DFT results

With vdW-DF3-opt2, we obtain for a neutral Ge interstitial in CoNi6Ge4 (space group P3m1) (33-atom cell) (remark: doubtful: the average over energy may be far from the value at the Fermi level itself, and can even change the other way) a near-Fermi-level density of states (DOS, window half-width ≈ 0.4 eV) of 0.547 states/eV per atom.
With mBEEF, we obtain for CaPt3B (space group P-31m) a near-Fermi-level density of states (DOS, window half-width ≈ 0.4 eV) of 0.278 states/eV per atom.
Calculations on a neutral vacant zinc site (VZn) (next to 8 Ni and 4 Zn) in Ni₆AuZn₅ (space group P2/m, #10) (24 atoms/cell) with DFT (r2SCAN) yield a near-Fermi-level density of states (DOS, window half-width ≈ 0.4 eV) of 0.602 states/eV per atom.
Calculations on Cu2GeSTe2 (space group Cm) with HSE12s yield a near-Fermi-level density of states (DOS, window half-width ≈ 0.4 eV) of 0.191 states/eV per atom.